Simulation summary

1. tetragonal LiMgVF₆ [P4₂nm]: r²SCAN+U calculated bandgap energy 1.84 eV